Calculated properties

formula & space group & system & functional & minimum Γ-point optical mode frequency with the HSE06 hybrid functional (imaginary modes negative) [1/cm] & highest Γ-point phonon frequency without LO-TO splitting (HSE06) [1/cm] & lowest phonon frequency at cell-doubling wavevectors (HSE06, negative if imaginary) [1/cm] & wavenumber of the largest imaginary mode at the HSE06 level (written as negative, 0 if absent) [1/cm] & highest HSE06 phonon frequency [1/cm] & average vibrational frequency calculated with the HSE06 hybrid functional [1/cm] \\
\hline
Ga2Si2O7 & C2/c & element: O & harmonic phonons in HSE06 (as a correction to r²SCAN's) & 125 & 1121 & 77 & 0 & 1164 & 489 \\
orthorhombic CaZr5O11 & Cmcm, #63 & - & harmonic phonons in HSE06 (as a correction to r²SCAN's) & 47 & 852 & 28 & 0 & 861 & 349 \\